(110)-oriented Ga$_{2}$GeS surface in #122
functional: the study of adsorption in HSE06 (starting from r²SCAN+rVV10's structures)
adsorption energy of CO by HSE06: -0.20 eV

(100)-oriented holmium ferrite perovskite surface
functional: band alignment (HSE06, as a correction to r²SCAN+rVV10)
remark: about 0.3 eV more on a face of like energy; 4f levels left out
barrier for holes from silicon by HSE06 at the most stable face: 1.38 eV

Co3In2O8 in C2/m
functional: r²SCAN+U
density: 6.53 g/cm³
energy above competing phases: 44 meV/atom

GdYO2 in P63/mmc
functional: r2SCAN
surface energy of the lowest termination of the easiest face: 0.88 J/m²
work function of the lowest termination of the easiest face: 3.11 eV

Ba$_{3}$Ga$_{4}$O$_{9}$ in #2
functional: HSE06
calculated band gap: 4.68 eV

SrTa$_{2}$O$_{4}$ in #57
functional: HSE06
calculated band gap: 1.78 eV

V$_{6}$MnGe in #200
functional: r2SCAN
largest atomic moment: 2.31 μB
magnetisation: 0.01 T
size of the spin polarisation at Fermi level: 2 %
lead of parallel spins over the best other order: 85 meV per magnetic atom

BaSn$_{3}$O$_{4}$ in #190
functional: HSE06
least vertical distance from the electrons' band to the next, near its edge, in HSE06, up to 5 eV: 0.09 eV

Sr$_{2}$LuNbO$_{6}$ in #14
functional: HSE06
calculated band gap: 4.95 eV

La$_{4}$Au$_{3}$Ge in #25
functional: r2SCAN
remark: the magnetic order is undecided
net moment: 0.04 μB/atom

TaV$_{2}$C in #129
functional: r2SCAN
volume: 12.6 Å³/atom

Hf3MnRu4 in P4/mmm
functional: r2SCAN
calculated band gap: 0.00 eV

NdCuIn in #189
functional: r2SCAN
density: 7.95 g/cm³
energy above competing phases: -11 meV/atom
states at Fermi level: 0.54 per eV per atom

palladium monotelluride (PdTe) in #166
functional: r²SCAN+rVV10
net moment: 0.00 μB/atom

ThFeAl$_{4}$ in #63
functional: r2SCAN
density: 5.99 g/cm³
energy above competing phases: 74 meV/atom
cohesive energy: 4.48 eV/atom
states at Fermi level: 0.49 per eV per atom

(110)-oriented CsMn$_{4}$Cl$_{9}$ surface in #88
functional: the study of adsorption in HSE06+D4 (starting from r²SCAN's structures)
adsorption energy of CO by HSE06+D4: -0.39 eV

PbAl$_{2}$Ge$_{2}$O$_{8}$ in #147
functional: r²SCAN+rVV10
energy of formation: -2.33 eV/atom

(11$\bar{2}$)-oriented VAu$_{5}$ surface in #12, slab: large
functional: RPBE
adsorption energy of O by RPBE: -0.624 eV

In$_{24}$HfAs$_{7}$Se$_{24}$ in #1
functional: r²SCAN+rVV10
remark: the magnetic order is undecided
largest atomic moment: 0.12 μB
magnetisation: 0.01 T

(121)-oriented orthorhombic lanthanum titanium trioxide surface
functional: r²SCAN+rVV10
work function: 2.92 eV

LaNi$_{2}$ZnAl$_{4}$ in #71
functional: revTPSS
energy of formation: -0.52 eV/atom

Hf3Mn2Ga6 in Pmmn
functional: r2SCAN
bulk modulus: 111 GPa

NdCuS2 in P21/c
functional: r²SCAN, averaged at 300 K, over all directions
mean hole mass: 0.72 mₑ

(100)-oriented Cs$_{3}$BiSe$_{3}$ surface in #198
functional: r2SCAN
surface energy: 0.17 J/m2

BaPtGe3 in I4mm, (100) surface
functional: r2SCAN
work function: 3.66 eV

SiTeS in #24
functional: r²SCAN+rVV10
density: 3.74 g/cm³
energy above competing phases: 47 meV/atom
cohesive energy: 3.82 eV/atom

Ca$_{2}$NiCoSi$_{4}$O$_{12}$ in #5
functional: r²SCAN+U
net moment: 0.00 μB/atom

Ca$_{5}$P$_{8}$ in #12
functional: HSE06
calculated least direct gap: 1.92 eV
density: 2.54 g/cm³
energy above competing phases: -37 meV/atom

Bi$_{15}$Sc$_{16}$WO$_{48}$ in #146
functional: r2SCAN
bulk modulus: 104 GPa

chalcopyrite TlCuSe$_{2}$
functional: r2SCAN
net moment: 0.00 μB/atom

Hf2CoIn in C2/m, (100) surface, no spin
functional: r²SCAN+rVV10
work function: 3.10 eV

(100)-oriented Al$_{2}$SnTe surface in #122
functional: r2SCAN
surface energy: 0.58 J/m2